{"formula": "hexagonal Y-Au-Sn compound YAu4Sn", "sg": "No. 191", "xc": "optB88-vdW", "remark": "doubtful: it includes the strain energy of another functional's geometry", "energy of formation [eV/atom]": -0.46}
{"formula": "monoclinic AgBSe2", "sg": "No. 12", "xc": "HSE06 hybrid DFT", "energy of formation [eV/atom]": -0.09}
{"formula": "Heusler TiCo2Al", "sg": "No. 225", "xc": "SOGGA", "lowest optical phonon at the zone centre (negative if imaginary) [cm⁻¹]": 230.8}
{"formula": "geikielite (magnesium titanate)", "sg": "No. 148", "case": "-2.4% strain applied along the [1-100] axis", "xc": "DD-PBE0", "theoretical band gap [eV]": 5.74, "measured": "unstrained MgTiO3 (R-3): band gap = 3.7 eV (298 K)"}
{"formula": "tetragonal Mn-Al compound Mn2Al3", "sg": "No. 139", "xc": "N12", "density of states within about 0.4 eV of the Fermi level [states/eV per atom]": 0.835, "spin polarisation near the Fermi level [%]": -68.27, "largest spin moment on one atom [μB]": 1.331}
{"formula": "monoclinic Mg2Sb2O7", "sg": "No. 12", "xc": "MS2", "volume [Å³/atom]": 13.7}
{"formula": "rhombohedral ordered TiPtGe0.5Si0.5", "sg": "No. 160", "xc": "r2SCAN meta-GGA", "lattice constant a [Å]": 4.177, "lattice constant c [Å]": 20.49, "density [g/cm³]": 9.439, "mean distance to the nearest neighbour [Å]": 2.537, "shortest distance from Si to its first shell of neighbours [Å]": 2.521, "longest distance from Si to its first shell of neighbours [Å]": 2.545}
{"formula": "rhombohedral ordered Cd0.25Zn0.75Se0.75Te0.25", "sg": "No. 160", "xc": "PET-OMat-S (machine-learned potential)", "volume [Å³/atom]": 26.6}
{"formula": "tetragonal tantalum aluminum germanide Ta4AlGe", "sg": "No. 97", "xc": "HSEsol+SOC", "density of states within about 0.4 eV of the Fermi level [states/eV per atom]": 0.431}
{"formula": "orthorhombic Na3Li3TePo2", "sg": "No. 44", "xc": "PBEsol+D3(BJ)", "theoretical smallest direct gap [eV]": 1.965}
{"formula": "monoclinic RbIF2", "sg": "No. 12", "xc": "DFT (PBEsol)", "volume [Å³/atom]": 28.6}
{"formula": "trigonal barium titanium tin oxide Ba3TiSn2O9", "sg": "No. 164", "xc": "DFT (PBEsol)", "shear modulus (Hill average) [GPa]": 101.1, "Young's modulus (Hill average) [GPa]": 250.8, "elastic constant C11 [GPa]": 296.8, "elastic constant C12 [GPa]": 94.13, "elastic constant C13 [GPa]": 92.09, "elastic constant C33 [GPa]": 298.0}